Simulation summary

InGaNSb in #160 by PET-OMat-S (machine-learned potential) -> formation energy per atom 0.11 eV per atom
ordered Ga0.5Al0.5As in #156, ε_biax = +3.6% in the (0001) plane, all other strains zero by r2SCAN -> mean nearest-neighbour distance 2.493 Å, distance from arsenic to the closest atom in its first coordination shell 2.491 Å, distance from As to its farthest first-shell neighbor 2.526 Å
Cs6OCl4 in #167, +2% [0001] uniaxial strain, lateral dimensions fixed by PBEsol (remark: doubtful) -> directional harmonic mean hole mass ⟨1/m_h*⟩⁻¹ 5.470 m₀
W3GeSi5 in #8 by r2SCAN -> formation energy per atom -0.22 eV per atom
Sr4SiIBr3 in P-43m by PET-OMat-S (machine-learned potential) -> bulk modulus K 21 GPa
CdZnO2 in Cmmm by rSCAN -> calculated E_gap 0.44 eV
ZrSi2Ge3 in #156 by HSE06 -> calculated E_gap 0.63 eV
MgCdSSe in #25, +1% [010] uniaxial strain, lateral dimensions fixed by HSE06@PBE -> calculated E_gap 2.51 eV
Ti2Nb3Mo3 in #25, under biaxial strain of -1.2% in the (010) plane by PET-MAD-S 1.6 (machine-learned potential) -> E_strain 2.276 meV/atom, mean in-plane stress (negative in compression) -1.900 GPa
ScInAlN3 in Cm by PET-MAD-S 1.6+D3(BJ) (machine-learned potential) -> lowest zone-center optical phonon frequency (negative if imaginary) 40.18 cm-1
In3Ga4N2As5 in R3m by r2SCAN -> formation energy per atom -0.18 eV per atom
B1 InP by PBEsol -> mean density of states in a window of roughly ±0.2 eV centred on E_F 0.525 states/eV per atom, Fermi velocity averaged over the Fermi surface 7.485 10⁵ m/s